Calculated properties

crystal	space group	system	method	remark	result	observed
germanium diselenide	I-42d	indium substitutional on germanium, 1 out of 16	PBEsol	-	calculated largest E_g near the Fermi energy 1.234 eV; calculated E_LUMO − E_HOMO 0.000 eV	undoped GeSe2 (amorphous): optical gap = 2.18 eV (298 K, Tauc gap)
AlCaB3O7	Cmme	neutral aluminum-on-boron antisite (site 2 of 2), 48 atoms/cell	HSE06	-	calculated largest E_g near the Fermi energy 7.048 eV; calculated E_LUMO − E_HOMO 7.048 eV	-
Tl2ScRbCl6	R3	nickel substitutional on thallium (site 1 of 2), 1 out of 6	BEEF-vdW	doubtful	calculated largest E_g near the Fermi energy 1.059 eV	-
InSc3N4	Cmmm	oxygen substitutional on nitrogen (site 3 of 4), 1 out of 16	r2SCAN+rVV10	-	calculated largest E_g near the Fermi energy 1.172 eV; calculated E_LUMO − E_HOMO 0.000 eV	-